Calculated properties

C (space group R-3m), +1% uniaxial strain along [1-100], other dimensions held by vdW-DF2 => energy relative to the unstrained cell 2.785 meV/atom, uniaxial stress, positive in tension 9.528 GPa
L12 FePd3, +1.2% biaxial strain in the (001) plane by PET-OMat-S (machine-learned potential) => energy relative to the unstrained cell 2.214 meV/atom, mean in-plane stress, positive in tension 1.962 GPa
MgZnTe2 (magnesium zinc telluride) (space group P3m1), +1.6% biaxial strain in the (0001) plane, other dimensions held by CHGNet 0.3.0 (machine-learned potential) => energy relative to the unstrained cell 4.596 meV/atom, mean in-plane stress, positive in tension 1.300 GPa
MgZn2O3 (magnesium zinc oxide) (space group P3m1), +2.25% biaxial strain in the (0001) plane, other dimensions held by SevenNet-l3i5 (machine-learned potential) => energy relative to the unstrained cell 10.97 meV/atom, mean in-plane stress, positive in tension 6.046 GPa
MgHgS2 (magnesium mercury sulfide) (space group R3m), +1.5% biaxial strain in the (0001) plane by r²SCAN => energy relative to the unstrained cell 3.386 meV/atom, mean in-plane stress, positive in tension 1.508 GPa
Ta2Nb3N5 (tantalum niobium nitride) (space group P-6m2), -2.25% biaxial strain in the (0001) plane, other dimensions held by PET-OMat-S (machine-learned potential) => energy relative to the unstrained cell 29.89 meV/atom, mean in-plane stress, positive in tension -20.20 GPa
W4GaS8 (space group F-43m), +1.5% biaxial strain in the (001) plane by GFN1-xTB (tight binding) => energy relative to the unstrained cell -0.326 meV/atom, mean in-plane stress, positive in tension 1.431 GPa
PtSSe, two-dimensional (2D) nanosheet, -3% biaxial strain in its plane by r²SCAN => energy relative to the unstrained cell 24.95 meV/atom, mean in-plane stress, positive in tension -3.640 N/m